Simulation summary

At the DD-PBE0 on r²SCAN geometries level, one Ag interstitial in phosphorus-doped silica glass with one P per eight Si (q = +1, midgap Fermi level, mean over the most stable site in each supercell) (remark: not checked against measurements; the glass is a bond-switching model) shows an incorporation energy relative to an isolated Ag atom of -1.97 eV.
At the r²SCAN level, Br bound to the Si vacancy in Mo₃Si [Pm3̄n] (bromine absorbed from gaseous Br₂ at a site bordered by 12 Mo, counting the cost of creating the vacancy by moving one Si to its elemental phase) (remark: not checked against measurements) shows an E_sol (no ZPE) of 5.59 eV and a heat of solution with zero-point correction of 5.60 eV.
According to RPBE on r²SCAN geometries, the Snᵢ defect in AlTi₂N [P6₃/mmc] (remark: not checked against measurements; it pushes an atom of Al off its site) has a Sn defect formation energy (reference: elemental bulk Sn) of 2.25 eV.
According to RPBE on r²SCAN geometries, an extra Ge atom in amorphous TiSi (relaxed from the largest voids, mean over sites) (remark: not checked against measurements; a learned potential made the glass) has a solution energy with respect to elemental bulk Ge of 0.53 eV.
According to r²SCAN on r²SCAN+rVV10 geometries, one N2 molecule in glassy GeSe (lowest-energy site in one cell, centered 3.33 Å from the nearest atom of the pristine glass, shortest contact N–Ge 3.27 Å) (remark: not checked against measurements; a learned potential made the glass) has an incorporation energy E_inc (free-gas reference, negative means bound) of -0.01 eV.
At the r²SCAN level, the Pᵢ defect in Ni₂Si [Pnma] (most stable site, P takes a site of Si and pushes that atom out, P next to 9 Ni, host Ni/Si displaced off the lattice sites, P taken from P2 gas) (remark: not checked against measurements; the lowest interstitial has a host atom off its site, which may take a high barrier to reach; in the undisturbed crystal it would dissolve less, bind to vacancies more strongly and perhaps move faster) shows an E_sol (no ZPE) of 2.34 eV and a heat of solution with zero-point correction of 2.38 eV.
At the rev-vdW-DF2 on r²SCAN+rVV10 geometries level, one Cl2 molecule in amorphous SiO2 of ordinary density, built by bond switching (at one cell's lowest site, centred 2.79 Å from the nearest atom of the undisturbed glass, closest contact Cl to O 3.02 Å) (remark: not checked against measurements; the glass is a bond-switching model) shows an incorporation energy E_inc (free-gas reference, negative means bound) of -0.17 eV.
At the r²SCAN+rVV10 on r²SCAN geometries level, molybdenum interstitial in amorphous Ge₂As₃Se₅ (q = +3, midgap Fermi level, mean over the most stable site in each supercell) (remark: not checked against measurements; a learned potential made the glass; the guest binds to a flaw of the glass in some cells) shows a solution energy with respect to elemental bulk Mo of 1.83 eV and an incorporation energy relative to an isolated Mo atom of -4.15 eV.